First-principles data

At the r2SCAN level, I2LuSnY (P2/m) shows a calculated E_g of 0.16 eV. According to r²SCAN+rVV10, PbHfO3 (P4mm) has a magnetization M of 0.00 Bohr magnetons per atom. According to r²SCAN+rVV10, Li2MgPd3In2 (R3m) has a formation energy of -0.55 eV atom⁻¹. Experimentally, K2ReCl6 (Fm-3m) has a formation enthalpy of -1310.4 kJ/mol (298 K). At the r2SCAN level, monoclinic potassium hexachlororhenate shows a formation energy of -1.58 eV atom⁻¹.